According to HSE06, Zr on In's site in zinc-blende InAs (F-43m) (charge +1) has a radial distance R of the 4 nearest As atoms from Zr of 2.62 angstrom and a Zr–As stretching force constant for the 4 nearest As neighbors of 6.9 eV/Å².